Calculated properties

According to PBEsol, NbRhCuIn (space group F$\bar{4}$3m) has an average volume per atom of 16 Å^3/atom.
According to rVV10, TaMnTe$_{2}$ (space group P2$_{1}$/c) has an average volume per atom of 24 Å^3/atom.
At the r2SCAN level, AgAuTa$_{2}$S$_{6}$ (space group C2/m) shows an average volume per atom of 19 Å^3/atom.
According to r2SCAN+D3(BJ), In$_{4}$Pb$_{3}$GeTe$_{4}$ (space group Pm) has an average volume per atom of 36 Å^3/atom.
At the PET-MAD-S 1.6 (machine-learned potential) level, Sc$_{3}$Au$_{3}$ZnSn$_{2}$ (space group Amm2) shows an average volume per atom of 20 Å^3/atom.
According to PBEsol, GaAl5P3Sb3 (space group Pmm2) has an average volume per atom of 24 Å^3/atom.
According to WC, K$_{2}$SBr$_{3}$Cl$_{3}$ (space group Fmm2) has an average volume per atom of 27 Å^3/atom.
According to HSE06, Mg$_{3}$Y$_{2}$Au$_{2}$ (space group Cmmm) has an average volume per atom of 24 Å^3/atom.